{"formula": "NaCaLaWO6", "sg": "#4", "xc": "r²SCAN", "calculated direct band gap [eV]": 3.97}
{"formula": "FeTaO4", "sg": "P2/c", "case": "(22-1) surface", "xc": "r²SCAN", "specific surface energy [J/m^2]": 0.93}
{"formula": "K18Ni10Sn11O40", "sg": "#1", "xc": "r2SCAN+U", "maximum local moment m_max [Bohr magnetons]": 1.71}
{"formula": "RbHf2Ta5Bi", "sg": "#129", "xc": "a learned potential, on a structure that the potential relaxed and DFT didn't", "equilibrium volume V_0 from ML force field relaxation only (no DFT relaxation) [Å^3/atom]": 26.52, "formation energy from a machine-learning potential on its own relaxed structure without DFT relaxation [eV/atom]": -0.071, "MLIP energy above competing phases (MLIP-relaxed structure, no DFT relaxation) [meV per atom]": 49}
{"formula": "CaLaAl2Si2", "sg": "#187", "xc": "r²SCAN", "mean E_vac for a set of vacancies [eV]": 1.28}
{"formula": "CaMnPt6Al2", "sg": "I4/mmm", "case": "(001) surface", "xc": "r²SCAN", "work function φ [eV]": 2.43}
{"formula": "Al34(NH)4(NH2)N31", "sg": "#8", "xc": "HSE06", "calculated bandgap [eV]": 5.02}
{"formula": "Sc6WO12", "sg": "#148", "xc": "r²SCAN", "ρ_calc [g/cm^3]": 4.98, "decomposition energy ΔE_d (compound minus competing phases) [meV per atom]": -10, "E_coh [eV/atom]": 7.05}
{"formula": "NiPt3Zn4", "sg": "#10", "xc": "r²SCAN", "magnetic moment [μB per atom]": 0.00}
{"formula": "CsK2Pd4Sn2", "sg": "Fmm2", "xc": "r2SCAN+rVV10", "area-weighted mean surface energy from the Wulff construction [J/m^2]": 0.22, "fraction of the Wulff shape covered by the predominant {hkl} family [%]": 63, "Wulff shape flatness": 2.99, "elongation of the Wulff polyhedron": 1.2, "sphericity Ψ of the equilibrium particle shape": 0.71, "E_f of a 5 nm nanoparticle [eV/atom]": -0.241}
{"formula": "Ni8Sb11Te5", "sg": "#146", "xc": "r²SCAN", "magnetic moment [μB per atom]": 0.00}
{"formula": "Co3Ni3GeP2", "sg": "#189", "xc": "LDA", "modulus of rigidity [GPa]": 70, "Young's modulus of elasticity [GPa]": 192}
{"formula": "Cs10Mg7Zn3As10", "sg": "#115", "case": "(001) surface", "xc": "r2SCAN+rVV10", "electron affinity E_ea calculated with a semilocal XC functional [eV]": 0.51, "semilocal ionization energy [eV]": 1.38}
{"formula": "Cs7Zn12InSe16", "sg": "#8", "xc": "r2SCAN+rVV10", "atomic volume [Å^3/atom]": 27.7}
{"formula": "Ti2BN", "sg": "#51", "case": "(301) surface", "xc": "r²SCAN", "specific surface energy [J/m^2]": 2.66}
{"formula": "Sr5Au2O7", "sg": "#12", "xc": "r²SCAN", "ρ_calc [g/cm^3]": 6.82, "decomposition energy ΔE_d (compound minus competing phases) [meV per atom]": 91, "E_coh [eV/atom]": 4.74}
{"formula": "Nb2Mo3O14", "sg": "#44", "xc": "r²SCAN", "r2SCAN electronic dielectric constant": 5.20}
{"formula": "Be2Te3O8", "sg": "#15", "xc": "r²SCAN", "bulk elastic modulus [GPa]": 32}
{"formula": "K3Au", "sg": "#12", "xc": "r2SCAN+rVV10", "ρ_calc [g/cm^3]": 2.82, "decomposition energy ΔE_d (compound minus competing phases) [meV per atom]": 30, "E_coh [eV/atom]": 1.76, "electronic DOS g(E_F) [per eV per atom]": 0.36}
{"formula": "TaRu4Al4", "sg": "#65", "case": "(010) surface", "xc": "the study of adsorption in HSE06 (starting from r2SCAN's structures)", "adsorption energy E_ads of H at the HSE06 level [eV]": -0.14, "CO adsorption energy (HSE06) [eV]": -0.56, "HSE06 adsorption energy of H relative to that of CO [eV]": 0.42}
{"formula": "Ba4AcAsS4", "sg": "#87", "case": "neutral S vacancy (VS)", "xc": "r2SCAN+rVV10", "change in net spin moment caused by a single vacancy [Bohr magnetons]": 1.01}
{"formula": "Ti10Sn2C9", "sg": "#164", "xc": "r²SCAN", "atomic volume [Å^3/atom]": 11.8}
{"formula": "CrUO6", "sg": "#12", "xc": "r2SCAN+rVV10", "atomic volume [Å^3/atom]": 14.6}
{"formula": "Na3NiAg2Sn3", "sg": "#189", "case": "(20-21) surface, spin polarisation off", "xc": "r²SCAN", "specific surface energy [J/m^2]": 0.56}
{"formula": "Y2WOs3Si4", "sg": "#21", "case": "neutral Y vacancy (VY)", "xc": "r²SCAN", "change in net spin moment caused by a single vacancy [Bohr magnetons]": 0.00}
{"formula": "ScMo2O6", "sg": "#4", "xc": "r2SCAN+U", "magnetic moment [μB per atom]": 0.00}
{"formula": "ZrVC2", "sg": "P63/mmc", "case": "(10-11) surface", "xc": "r²SCAN", "specific surface energy [J/m^2]": 2.33}
{"formula": "LaNiSi", "sg": "#198", "case": "(210) surface, spin polarisation off", "xc": "r²SCAN", "work function φ [eV]": 3.59}
{"formula": "Ca5Ge2Po2", "sg": "#64", "xc": "r²SCAN", "magnetic moment [μB per atom]": 0.00}
{"formula": "CuAlSi2N4", "sg": "Pc", "xc": "r²SCAN", "modulus of rigidity [GPa]": 130, "Young's modulus of elasticity [GPa]": 328}
{"formula": "Ni4GaSi7", "sg": "#88", "xc": "r²SCAN", "modulus of rigidity [GPa]": 74, "Young's modulus of elasticity [GPa]": 193}
{"formula": "Hg2OCl2", "sg": "#2", "case": "scheme: MBD-FI, parts: layers", "xc": "HSE06+MBD-FI (on r2SCAN+D4's structures)", "HSE06+MBD-FI exfoliation energy [meV/Å^2]": 13.1}